r2SCAN run on HfTiGe2O8 [#8], neutral germanium-site vacancy (VGe) (site 1 of 2), 36-atom cell finished: cell spin magnetic moment = 4 μ_B, largest atomic spin magnetic moment = 1.312 μ_B
HSE06 run on TiCoNi2Al2 [#65], (010) slab, 12.4 Å film finished: electronic DOS in a window of about ±0.2 eV centered on the Fermi energy = 0.286 states/eV per atom
PBEsol run on Nb4Cu3 [#65], substitutional iron on the copper site (FeCu), 1 in 12 finished: electronic DOS in a window of about ±0.4 eV centered on the Fermi energy = 0.911 states/eV per atom
rVV10 run on ordered MoS0.5Te1.5 [#12], isolated sheet, 3 layers (remark: doubtful) finished: ionization potential (IP) = 4.93 eV
r2SCAN run on MnRh5In4 [#123], (110) slab, 8.9 Å film finished: workfunction = 4.59 eV
PBEsol run on Ga5NAs4 [#44], (100) slab, 3.8 Å film finished: ionization potential (IP) = 5.57 eV
SevenNet-0 (machine-learned potential) run on La2Pd4InAl3 [#21], substitutional cadmium on the aluminum site (CdAl) (5-fold site), 1 in 9 (remark: doubtful) finished: energy of substitution = 0.96 eV
HSE06 run on Nb2PtGa3 [P63/mmc], (10-10) surface, 8.9 Å film finished: electronic DOS in a window of about ±0.2 eV centered on the Fermi energy = 0.566 states/eV per atom
HSE06 run on La4Au2Ag3 [#164], neutral silver-site vacancy (VAg) (11-fold site), 36-atom cell finished: electronic DOS in a window of about ±0.4 eV centered on the Fermi energy = 0.607 states/eV per atom
BEEF-vdW run on PdIrTe3 [#36], (110) slab, 8.0 Å film finished: electronic DOS in a window of about ±0.2 eV centered on the Fermi energy = 0.608 states/eV per atom
WC run on AgSbF4 [#123] finished: compression modulus = 84 GPa
r2SCAN run on Sc2InGa2N5 [C2/m] finished: calculated minimum direct band gap = 2.565 eV